Simulation summary

According to PBEsol, Mo2Zn2C (P63/mmc) (remark: doubtful: the cell is unstable against strain in DFT) has an elastic constant C11 of 206.1 GPa, an elastic constant C12 of 52.41 GPa, an elastic constant C13 of 102.3 GPa, an elastic constant C33 of 220.5 GPa and an elastic constant C44 of -156.2 GPa.